Q: What does r2SCAN give for Na3VS4 (P-421c)?
A: The per-atom electron population of the occupied V(3d) states is 3.7, the band center ε_3d − E_VBM of occupied V states is -2.31 eV, the per-atom electron population of the occupied S(3p) states is 4.8 and the band center ε_3p − E_VBM of occupied S states is -1.74 eV.